Computed values

## φ-AgIn2 (I4/mcm), +1.5% uniaxial strain along [001], other dimensions held
HISS results
computed band gap: 0.00 eV
observed: unstrained AgIn2 (C16, I4/mcm): band gap 0 eV (a metal, no gap)

## K₂HfBr₅I (I4mm)
M11 results
computed band gap: 8.72 eV

## C₂₅H₂₀BrNO₃ (P1)
HSE06+D3(BJ) results
computed band gap: 4.20 eV

## Mg₂Ga₂S₅ (P3̄m1), (0001)-plane biaxial strain: +2%, cell clamped out of plane
sX-LDA results
computed band gap: 1.81 eV

## CoRuBr₆ (C2/m)
r²SCAN+rVV10 results
computed band gap: 0.00 eV

## Cs₄CdAs₂ (R3̄m)
GW (G0W0 from HSE06) results
computed band gap: 1.61 eV

## C₆H₂F₄ (P2₁/c), at a pressure of 6 GPa
r²SCAN+D3(BJ) results
computed band gap: 3.81 eV

## FeCo₄Pt₆Zn (Pmm2)
HSEsol results
computed band gap: 0.00 eV

## Mg₂ScTiIr₂Zn₂ (P4̄m2), lattice parameters set to Mg₂TiVIr₂Zn₂ values
r²SCAN+SOC results
computed band gap: 0.00 eV

## SrCo4P3 (P4/mmm)
HSEsol results
computed band gap: 0.00 eV

## InGaAl2BSb5 (Cm)
vdW-DF2 results
remark: doubtful: the gap is so narrow that the bands may be crossed or inverted
computed band gap: 0.09 eV

## NaLaIn₂I₆ (R3)
PBEsol results
computed band gap: 2.28 eV

## C₁₆H₄Cl₄N₄ (P1̄), biaxially strained by +0.5% in the (001) plane
PBE0 results
computed band gap: 2.97 eV

## C16H12N8Te2 (P-1)
PBE0+SOC results
computed band gap: 3.39 eV

## δ-VPO₅, +2% strain applied along the [001] axis
r²SCAN+D3(BJ) results
computed band gap: 2.08 eV

## ordered Ag₂Cd₀.₅Hg₀.₅SnS₂Se₂ (P1), at a pressure of 3 GPa
HSE06 results
computed band gap: 0.95 eV

## Nb2Re7 (P-3m1)
HSE06 results
computed band gap: 0.00 eV

## Pt₂Sn (P6₃/mmc)
r2SCAN results
computed band gap: 0.00 eV

## TiP (Fm3̄m), lattice parameters set to ScP values
rSCAN results
computed band gap: 0.00 eV

## Hf4CoSe8 (C2/m)
HISS results
computed band gap: 0.00 eV

## Mn13Co2 (C2/m), at 2.5 GPa
PBEsol results
remark: doubtful
computed band gap: 0.00 eV

## Ge₂S₃H₂ (R3̄)
LDA results
computed band gap: 2.30 eV

## Mg₇S₂Se₂Te₃ (R3m), (112̄0)-plane biaxial strain: -2.25%, cell clamped out of plane
PBEsol results
computed band gap: 1.39 eV

## YGe₃ (Cmcm), at a pressure of 6 GPa
HSE06 results
computed band gap: 0.00 eV

## KNaPH (P3m1), -1.5% strain applied along the [112̄0] axis
AM05 results
computed band gap: 1.16 eV

## FePt₂Zn (P4/mmm), biaxially strained by -1.2% in the (001) plane
PBEsol+DMFT results
computed band gap: 0.00 eV

## RbLiMoO₄ (P31c), (0001)-plane biaxial strain: +1%, cell clamped out of plane
TASK results
computed band gap: 5.58 eV

## K₃BrI₂ (Imm2)
HSE06 results
computed band gap: 4.90 eV

## Mo₃Pt₅ (Pmm2)
HISS results
computed band gap: 0.00 eV

## NiRuF₆ (P312), -3% strain applied along the [11̄00] axis
r2SCAN results
remark: doubtful
computed band gap: 0.00 eV

## chalcopyrite CdGeP₂
HSE06 results
computed band gap: 1.72 eV
observed: band gap 1.72 eV (chalcopyrite, 298 K, direct)

## Mg₂YSbO₆ (R3), +1.2% shear, axes [0001] and [11̄00]
HSE06 results
computed band gap: 5.35 eV